Simulation summary

Zn₂SiO₄ in non-crystalline form, reaction Zn-O + H2 → Zn-H + H-O of one molecule with one Zn-O bond, at one 3.36 Å bond picked for a low transition state, with the attacked Zn bonded to 3 O, and the leaving O to 1 Si and 2 Zn at angles of 65°, 113° and 139° to the bond, in the product | r2SCAN+rVV10 (remark: a learned potential made the glass; other bonds change too; reducing the cations instead may be far more favourable; the attacked bond doesn't fully break) | Bader effective charge of the Zn being attacked: 1.22 e | QTAIM charge of the leaving O atom: -1.49 e | AIM charge on the attacking hydrogen atom from the reactant molecule: -0.40 e | net atomic charge of the transferred H from Bader analysis: 0.69 e
phosphosilicate glass with one P to eight Si (modelled as Si32P4O74), reaction P-O + HBr → P-Br + H-O of one molecule with one P-O bond, at one 1.54 Å bond picked as typical, with the attacked P bonded to 4 O, and the leaving O to 1 P and 1 Si at an angle of 157° to the bond | r2SCAN+rVV10 (remark: not checked against measurements; the glass is a bond-switching model) | energy of the molecular precursor state relative to the gas-phase molecule plus the empty glass: -0.43 eV
In-Zn-O in the amorphous phase (In:Zn at. ratio 1:2), Zn atom (bonded to 4 O; 3.01 Å from the defect) at interstitial H (charge -1; as a hydroxyl; nearest metals Zn at 2.2 Å, Zn at 2.2 Å, Zn at 2.6 Å, In at 2.7 Å and In at 2.9 Å) | r2SCAN meta-GGA (remark: such values missed their lab check; a learned potential made the glass; it may ionize in a larger cell; metals trap two of the electrons, and in HSE06 such forms are almost never as stable as charge +1) | C_Q (e²qQ/h) of ⁶⁷Zn: -12.9 MHz | quadrupolar asymmetry parameter ηQ: 0.33
bare Pt(111), ordered monolayer of the alcohol C12H26O (R-OH → RO* + ½ H2, R = dodecyl), 3.75 molecules per nm², 1 per cell | r2SCAN+rVV10 on rev-vdW-DF2 geometries (remark: this kind of calculation missed its lab check; such changes were mostly too negative) | work function difference (coated minus uncoated): -1.02 eV
alpha-cristobalite SiO₂ (101) surface carrying 4.9 × 10¹⁴ single silanols/cm², band of the O-H stretch of weakly hydrogen-bonded OH bonded to Si (one mode per cell) at the reacting site before the step O-SiMe3* + InMe3 → O-InMe2* + SiMe4 (earlier: SiMe3(NMe2) binds at O-H and loses NMe2 as HNMe2), 1.6 nm² cell | r2SCAN+rVV10 (remark: such values missed their lab check in r2SCAN+rVV10) | harmonic frequency: 3760 1/cm | harmonic frequency ω of the deuterated analog (D for H): 2739 1/cm
4H-silicon carbide, B atom occupying a Si lattice site complexed with a Mg atom occupying a Si lattice site (B_Si–Mg_Si), on the quasi-cubic site of Si and the quasi-cubic site of Si, net spin 2 μB at charge -1 and 1 μB at charge -2 | r2SCAN meta-GGA (remark: the spin is unsure; from an extrapolated curve; such barriers missed their lab check, and real ones can be far lower) | classical electron capture barrier at charge -1 from the configuration coordinate diagram: 2.23 eV | classical h⁺ capture barrier (CCD curve crossing, q_initial = -2): 0.63 eV
amorphous oxide with a metal composition of In:Ga:Zn = 4:1:1, O atom (bonded to 2 In and 2 Ga at 1.87 to 2.26 Å), defect-free, quenched sample 5 | r2SCAN meta-GGA (remark: such values missed their lab check; a learned potential made the glass; the sign means little, as η is near 1) | ¹⁷O quadrupolar coupling constant C_Q: -0.91 MHz | quadrupolar asymmetry parameter ηQ: 0.92
gas-phase reaction In(CH₃)₂F + HF → In(CH₃)F₂ + CH₄ | ωB97X-D3(BJ) | entropy of reaction at 298 K and 1 bar: -5.7 J/(mol K) | vibrational zero-point term in ΔrH: 4.8 kJ/mol